PBEsol+D3 gives a sheet of Zn$_{2}$PBr (ε = +1.5% along the shortest lattice translation, zero transverse strain) (remark: doubtful) an ionisation energy of 4.39 eV. r2SCAN+rVV10 gives a sheet of ZrNBr (+2% biaxial strain in its plane) an ionisation energy of 6.76 eV. r2SCAN gives a sheet of SbI$_{3}$ an ionisation energy of 6.38 eV. SCAN predicts that a sheet of InBiS$_{3}$ (at the lattice parameters of BiInSe$_{3}$) (remark: doubtful) has an ionisation energy of 6.56 eV.